Task: estimate the optB88-vdW result for cubic Ti₃TlC [Pm3̄m].
Answer: N(E) within ~0.2 eV of EF 0.871 states/eV per atom